First-principles data

monoclinic Bi₂O₇Se (P2₁/c), (010) facet by HSE06, as a correction to r2SCAN+rVV10 -> ionization energy I from DFT-HSE06 8.50 eV, depth of the HSE06 conduction band edge below the vacuum level at the most stable surface 6.51 eV
tetragonal vanadyl arsenate (P4/n), (001) facet by HSE06, as a correction to r2SCAN+rVV10 -> ionization energy I from DFT-HSE06 9.90 eV
monoclinic YTlCl₆ (P2₁/c), (100) facet by HSE06, with the vacuum from r2SCAN+rVV10 -> ionization energy I from DFT-HSE06 8.84 eV, depth of the HSE06 conduction band edge below the vacuum level at the most stable surface 6.24 eV
orthorhombic TaBiLa₂O₇ (Cmcm), (011) facet, atoms: as cut, against: InP by HSE06, as a correction to r2SCAN+rVV10 -> ionization energy I from DFT-HSE06 7.06 eV, HSE06 electron affinity 3.53 eV